Ca3Ru4Si4 (I-43m) by r2SCAN -> imaginary part of the interband dielectric function at 3 eV 8.5, imaginary part of the interband dielectric function at 5 eV 8.1